otherwise uncovered germanium (001) surface with 2×1 periodicity, reaction CH3* → CH2* + H* (decomposition of an adsorbed fragment; the group's H moves to a surface Ge atom that is three or more bonds from its site) at the two atoms of one dimer (Ge-CH3 and Ge-H), 2.56 nm² cell / r2SCAN+rVV10 / transition-state interatomic distance of the H–Ge bond made in the reaction: 1.60 angstrom / d(C–H) at the TS (bond cleaved): 2.14 angstrom / lower bound on the size of the imaginary frequency along the reaction coordinate at the TS: 681 cm-1